formula	case	theory	remark	result
gaseous [AlMe2(NH2)]2	-	PBE0-D3(BJ)	-	Al-C distance (centre to ligand) 1.963 Å; Al-N distance (centre to ligand) 1.960 Å; intrinsic atomic orbital charge on the central Al 1.15 e; Bader charge on the central Al 2.39 e; distance between the two central atoms 2.825 Å
*AlHF → *AlF + *H on Al₃Ta(110) (Al-terminated)	-	harmonic transition-state theory on rev-vdW-DF2	this method missed its lab check on barriers; the saddle has no imaginary mode on a rigid slab	log10 of the forward rate constant in s⁻¹ (200 °C) 6.4; log10 of the forward rate constant in s⁻¹ (300 °C) 7.8; log10 of the forward rate constant in s⁻¹ (400 °C) 8.8; log10 of the backward rate constant in s⁻¹ (300 °C, per site at unit coverages) 13.1
shorted capacitor of monoclinic (P21/c) ZrO2 (001) between Si-ended CoSi2(001) electrodes	8 cation planes thick, clamped to the polar phase's lattice, twofold axis a along the polar phase's long axis, fluorite-type CoSi2 strained to fit the film, abrupt single-domain model, planes counted from an interface, mean of both sides	r2SCAN+rVV10	not checked against measurements	mean cation Bader charge in cation plane 1 2.48 e; mean cation Bader charge in cation plane 2 2.67 e; mean cation Bader charge in cation plane 3 2.67 e; mean cation Bader charge in cation plane 4 2.67 e
carbon-bridged OSG (SiCOH) with bridging CH₂:O = 1:3 (model Si₃₂C₁₆O₄₈H₃₂)	one Kr atom, at one cell's bottleneck, in a ring of 8 Si, 3 C and 5 O atoms, centred 1.83 Å from the nearest atom of the undisturbed glass, closest contact Kr to H 2.37 Å	r2SCAN on r2SCAN+rVV10 geometries	not checked against measurements; the glass is a bond-switching model	barrier to permeation (highest point of the easiest path through the glass, relative to the free gas) 1.15 eV; barrier to diffusion (highest point of the easiest path through the glass, relative to the lowest site) 1.22 eV
calcium- and zirconium-codoped wurtzite AlN, with 16.7% and 16.7% of cation sites occupied, respectively	(0001) film at -2% biaxial strain, one quasi-random Al32Ca8Zr8N48 cell	r2SCAN+rVV10	-	effective coordination number of N 3.5; mean bond length of N 1.934 Å
the reaction AlHI2* → AlHI* + I* on Cu(111)	-	harmonic transition-state theory on RPBE//rev-vdW-DF2	an adsorbate has partly split	log10 of the backward rate constant in s⁻¹ (300 °C, per site at unit coverages) 11.8
surface-bound MoO₂Cl on silicon-terminated Mo₃Si(110)	-	RPBE//rev-vdW-DF2	the same calculation in rev-vdW-DF2 missed its lab check on binding energies	harmonic free energy of adsorption at 10 Pa (200 °C) -1.44 eV; harmonic free energy of adsorption at 10 Pa (300 °C) -1.14 eV; harmonic free energy of adsorption at 10 Pa (400 °C) -0.84 eV
an adlayer of CH on Rh(111)	1.01 nm² cell	rev-vdW-DF2	-	mean formation energy per adsorbate (1.0 per nm², against CH4(g) and H2(g)) 0.59 eV; mean formation energy per adsorbate (4.0 per nm², against CH4(g) and H2(g)) 0.64 eV; mean formation energy per adsorbate (6.0 per nm², against CH4(g) and H2(g)) 0.68 eV; mean formation energy per adsorbate (7.9 per nm², against CH4(g) and H2(g)) 0.73 eV; mean formation energy per adsorbate (9.9 per nm², against CH4(g) and H2(g)) 0.86 eV; mean formation energy per adsorbate (11.9 per nm², against CH4(g) and H2(g)) 0.98 eV
a free-standing (010) film of 6 cation layers cut from monoclinic (P21/c) Hf0.5Zr0.5O2	Hf and Zr in alternate planes, with 1 × (O replaced by 2 F) on each face per 27 Å² cell	LDA on r2SCAN+rVV10 geometries	not checked against measurements	surface energy (mean of both faces, relative to the crystal and free HF and H2O at 0 K) 0.31 J/m²; energy relative to the bulk monoclinic (P21/c) phase and free HF and H2O at 0 K 85.0 meV per cation; energy change from the bare film (per O replaced by 2 F, taking up HF and giving off H2O, negative if favorable) -2.221 eV; magnitude of the difference between its faces' vacuum levels 0.24 eV
gaseous GaMe2(NH3)⁻	singlet, in loosely held pieces, anion of: amminedimethylgallium	ωB97X-D3(BJ)	-	Hirshfeld charge on the Ga atom -0.21 e
a-Al₂O₃ functionalized with OH at 7.2 groups/nm²	Cl atom (bonded to Hf; accepting an H bond from O; Cl-Hf 2.50 Å) of intact adsorbed HfCl4, coverage 0.90 per nm²	PBEsol ΔSCF on r2SCAN+rVV10 geometries	its lab check passed, but had no case like this; one small patch, and a learned potential made the glass; the surface is metastable, as it has a lower form; a bond of the surface opens	core-level Cl 2p3/2 binding energy (from the vacuum level of the adsorbate-free surface, calibrated to one measured line) 203.48 eV
hydroxylated beta-Ga₂O₃ (010) surface with 5.8 terminal and 5.8 bridging OH groups per square nanometre	reaction O-H* + Sn(tBu)(NMe2)3 → O-Sn(tBu)(NMe2)2* + HNMe2 (first ligand exchange), 1.37 nm² cell	r2SCAN+rVV10	this method missed its lab check on barriers; other bonds change too	activation barrier (from the adsorbed state) 0.12 eV; transition-state energy (relative to the separated reactants) -1.30 eV; reverse barrier (from the adsorbed products) 0.19 eV